First-principles data

## YScCS (R3m), yttrium-site lead (Pb_Y), 1 in 13
HSE06 results
remark: doubtful: it includes the strain energy of another functional's geometry
substitution energy: 4.75 eV

## AgAl3 (Pmmn)
HSE06 results
density of states within about 0.2 eV of the Fermi level: 0.226 states/eV per atom